DFT results

Calculations on orthorhombic NaLi2Zr3Rh3Sn3 (Imm2, no. 44) with DFT-HSE06 yield a density of 7.961 g/cc, an average distance from each atom to its closest neighbor of 2.772 Å, a lattice parameter a of 4.574 Å, a lattice parameter b of 13.72 Å, a cell length c of 6.482 Å and a mean interatomic distance between lithium and its 8 nearest neighbouring atoms of 2.787 Å.